Simulation summary

formula, space group, theory, remark, result
ordered Ag2Te0.5Se2.5, "P1, No. 1", r2SCAN meta-GGA, -, total magnetic moment per atom 0.00 μ_B/atom
(110) FeCo4Ga3 surface, "P4/mmm, No. 123", "PET-MAD, on structures that it relaxed and DFT didn't", "on (110), next to Co and Fe", "ΔE‡(N2* dissociation, MLIP//MLIP) 0.55 eV; transition-state energy for N2 dissociation (MLIP energies and geometries) -0.37 eV"
Sb3O4F, "P2_1/c, No. 14", r2SCAN+rVV10, -, modulus of elasticity in shear 17 GPa; modulus of elasticity in tension 43 GPa
AgCu8B8C31N32, "Cm, No. 8", r2SCANh, -, ρ 1.99 g/cc; E_hull (compound itself excluded from the hull) 558 meV atom⁻¹